SiF3CH3 on the silicon-terminated (021) surface of C49-phase TiSi2 (lattice parameters a < c < b) / rev-vdW-DF2 / C–H bond length in the adsorbate 1.10 angstrom / C–Si bond length in the adsorbate 1.83 angstrom / d_max(Si-F) within the adsorbate 1.60 angstrom
CH4(ads) on CoAl(110) with Al/Co termination / rev-vdW-DF2 / C–H bond length in the adsorbate 1.10 angstrom
adsorbed CH3F on Rh(211) / rev-vdW-DF2 / C–H bond length in the adsorbate 1.10 angstrom / C–F bond length in the adsorbate 1.43 angstrom
MoCp2 adsorbed on Mo/N-terminated β-Mo2N(001) / rev-vdW-DF2 / C–H bond length in the adsorbate 1.15 angstrom
SiCl3CH3 on Si-terminated NbSi2(10-12) / rev-vdW-DF2 / C–H bond length in the adsorbate 1.10 angstrom / C–Si bond length in the adsorbate 1.85 angstrom / d_max(Si-Cl) within the adsorbate 2.06 angstrom
Al(CH3CH(CH2)CH3)2(2,4-pentanedionate) adsorbed on a (110)-oriented RhAl substrate with a mixed Al/Rh terminating layer, acac: acetylacetonate / rev-vdW-DF2 / C–H bond length in the adsorbate 1.15 angstrom / d_max(Al-O) within the adsorbate 1.88 angstrom / d_max(C-O) within the adsorbate 1.46 angstrom
CH4(ads) on NiAl(110) with Al/Ni termination / rev-vdW-DF2 / C–H bond length in the adsorbate 1.10 angstrom
AlH(CH3)Br on Al-terminated Al3Ta(110) / rev-vdW-DF2 / C–H bond length in the adsorbate 1.10 angstrom / Al–H bond length in the adsorbate 1.81 angstrom